Formula	Space group	System	Theory	Remark	Result	measured
Li3As	P6/mmm, #191	-	DFT-LDA	doubtful	mean electronic relative permittivity 5.564; long-wavelength refractive index (mean over directions) 2.359	Li3As (P63/mmc): refractive index = 2.28 (at 589 nm, only one index listed)
Mg4GeSiO8	F-43m, #216	on the lattice of Mg4PbSiO8	PBE0	-	computed smallest direct gap 5.694 eV	-
AlNaTe2	I4/mcm, #140	-	GGA-PBE	-	mean electron effective mass 0.30 m_e	-
AlGa2YN4	Pm, #6	+1.6% uniaxial strain along [100], other dimensions held	PET-OMat-S (machine-learned potential)	-	energy relative to the unstrained cell 2.327 meV/atom; uniaxial stress, positive in tension 3.657 GPa	-
BiAsS3	-	sheet	PBE+D3(BJ)	-	electron affinity 4.4 eV	-
GeSb2Se4	I-4m2, #119	-	GGA-PBE	-	formation energy -0.2 eV/atom	-
Li2GeMoO6	R-3, #148	-	HSE06@PBE	-	computed smallest direct gap 4.366 eV	-
Co3RuSi4	R3, #146	-1% biaxial strain in the (0001) plane	r2SCAN+rVV10	-	net magnetic moment 0.2 μB/atom	-
SnZrCa2O6	Amm2, #38	-	BLYP	doubtful	hole mass (harmonic mean over directions) 1.701 m_e	-
HfGeSi2O8	Pm, #6	+3% biaxial strain in the (010) plane, other dimensions held	GGA-PBE	-	hole mass (harmonic mean over directions) 1.802 m_e	-
cubic LaAlO3	Pm-3m	-4.5% uniaxial strain along [111]	DFT-LDA	-	lowest optical phonon at the zone centre (negative if imaginary) 157.8 cm⁻¹	-
LiPtMg2	P6_3/mmc, #194	on the lattice of Mg2PtPb	GGA-PBEsol	-	computed band gap 0.0 eV	-